amorphous Zr2Al2O7, reaction Zr-O + H2O → Zr-OH + H-O of one molecule with one Zr-O bond, at one 1.97 Å bond picked for a low product, with the attacked Zr bonded to 6 O, and the leaving O to 3 Zr at angles of 104° and 146° to the bond, in the product / r2SCAN+rVV10 (remark: a learned potential made the glass; other bonds change too; the molecule splits at another bond first; the attacked bond doesn't fully break) / d(Zr–O) between the attacked and leaving atoms: 2.15 Å / interatomic distance from the attacked Zr center to the O of the reacting molecule: 2.22 Å / separation between the incoming molecule's O and the transferred H: 2.39 Å / distance between the leaving O and the transferred H: 0.99 Å
ZrSiO₄ glass, reaction Zr-O + H2O → Zr-OH + H-O of one molecule with one Zr-O bond, at one 2.02 Å bond picked for a low product, with the attacked Zr bonded to 6 O, and the leaving O to 3 Zr at angles of 92° and 159° to the bond, in the product / r2SCAN+rVV10 (remark: a learned potential made the glass; other bonds change too; the attacked bond doesn't fully break) / d(Zr–O) between the attacked and leaving atoms: 2.19 Å / interatomic distance from the attacked Zr center to the O of the reacting molecule: 2.15 Å / separation between the incoming molecule's O and the transferred H: 3.02 Å / distance between the leaving O and the transferred H: 0.98 Å
ZrO₂ glass, reaction Zr-O + H2O → Zr-OH + H-O of one molecule with one Zr-O bond, at the transition state for one representative 2.02 Å Zr–O bond, attacked Zr coordinated by 7 O, leaving O by 3 Zr at 107° and 145° to that bond / r2SCAN+rVV10 (remark: a learned potential made the glass; other bonds change too; the attacked bond doesn't fully break) / d(Zr–O) between the attacked and leaving atoms: 2.09 Å / interatomic distance from the attacked Zr center to the O of the reacting molecule: 2.93 Å / separation between the incoming molecule's O and the transferred H: 2.11 Å / distance between the leaving O and the transferred H: 0.98 Å